When Fe2InNb [No. 225] is calculated with DFT (LDA), the density of states within about 0.2 eV of the Fermi level is 0.368 states/eV per atom and the mean Fermi velocity is 1.709 10⁵ m/s.
We ran DFT (LDA) on a nanosheet of S2Se4Zr3 and found that its electron affinity is 5.42 eV.
We ran r2SCAN+SOC on a nanosheet of NbS2Te2W (remark: doubtful) and found that its work function is 5.04 eV.
When a neutral Sc vacancy in ScMo5 [Cmmm] (36-atom cell) is calculated with DFT (r2SCAN), the density of states within about 0.4 eV of the Fermi level is 0.728 states/eV per atom.
We ran DFT (r2SCAN) on a neutral aluminum vacancy defect (14-fold site) in Al8Cu4Zr [No. 71] (26-atom host supercell) and found that its mean outward shift of the defect site's first shell of neighbours is -0.021 Å and its largest shift of a host atom is 0.128 Å.
When Cu2Mg3PtY3 [No. 189] is calculated with DFT (r2SCAN), the reflectance at 589 nm is 63.73 %, the refractive index at 589 nm is 1.954, the extinction coefficient at 589 nm is 3.581, the refractive index at 193 nm is 1.236 and the extinction coefficient at 193 nm is 1.885.
We ran HSE12s on Ga3PtZr4 [No. 25] and found that its density of states within about 0.4 eV of the Fermi level is 0.527 states/eV per atom.
We ran DFT (r2SCAN) on a substitutional aluminum impurity at the zinc site (site 3 of 6) in SSe7Zn8 [No. 1] (1-in-24 replacement) and found that its calculated widest gap near the Fermi level is 1.969 eV and its calculated gap between filled and empty levels is 0.000 eV.
When the MnNSiY (100) surface [No. 129] (3.6 Å thin film) is calculated with PBEsol+DMFT, the largest lasting moment of a d shell in the paramagnet is 1.447 μB, the largest instantaneous moment of a d shell is 2.461 μB and the mass enhancement of the quasiparticles is 2.472.
We ran DFT (PBEsol) on Ag2GeHgSe3Te [No. 8] (remark: without LO-TO splitting) and found that its highest zone-center phonon frequency is 255 cm⁻¹.
When a substitutional antimony impurity at the arsenic site (site 4 of 4) in Al7As4P3 [No. 1] (1-in-8 replacement) is calculated with GAM, the substitution energy is 0.82 eV.
We ran DFT (PBEsol) on InZnZr2 [No. 69] and found that its calculated band gap is 0.00 eV.
When the CuLa2Mg4Pt (010) surface [No. 38] (10.8 Å thin film) is calculated with mBEEF (remark: doubtful: it includes the strain energy of another functional's geometry), the surface energy is 0.96 J/m².
When a (101) film of Hf5AlPb2 (about 7 Å thick, with Bi for the outermost Pb) is calculated with DFT (r2SCAN), the work function is 3.63 eV.
When Co2Fe3Mn [No. 164] is calculated with PET-OMat-S (machine-learned potential), the formation energy is 0.03 eV per atom.
We ran DFT (r2SCAN) on Al2La4O [No. 139] and found that its volume is 28.9 Å³ per atom.
When the Ni2RhTe6 (11-20) surface [No. 162] (6.7 Å thin film) is calculated with optPBE-vdW, the density of states within about 0.2 eV of the Fermi level is 0.765 states/eV per atom.
We ran PET-OMat-S (machine-learned potential) on Zr3Nb3Sn2Pb [P-62m] and found that its shear modulus (Hill average) is 39.65 GPa, its Young's modulus (Hill average) is 107.8 GPa, its elastic constant C11 is 177.9 GPa, its elastic constant C12 is 113.3 GPa, its elastic constant C13 is 106.9 GPa and its elastic constant C33 is 145.5 GPa.
When the AgPdS4 (010) surface [No. 13] (7.7 Å thin film) is calculated with HISS (remark: doubtful: it includes the strain energy of another functional's geometry), the surface energy is 0.13 J/m².
When the AuCaGaIn (110) surface [No. 12] (8.2 Å thin film) is calculated with DFT (LDA) (remark: doubtful: it includes the strain energy of another functional's geometry), the surface energy is 1.08 J/m².
We ran HSE12s+SOC on a nanosheet of C6FeN6Sn2 [No. 147] (1-layer) and found that its electron affinity is 1.44 eV.
When the L10 CoNi (110) surface (3.4 Å thin film) is calculated with EAM (force field), the surface energy is 3.03 J/m².
We ran DFT (r2SCAN) on a substitutional tellurium impurity at the iodine site in AuIN2Sr4 [No. 166] (1-in-4 replacement) and found that its substitution energy is 1.71 eV.
We ran hybrid DFT (HSE06) on the (100) surface of In4GaTe4Se [Imm2] (8.5 Å film) and found that its work function is 4.49 eV.